DFT results

W2MoSi6 (C222), (001) surface, 19.8 Å film / PBEsol / vacuum work function 4.35 eV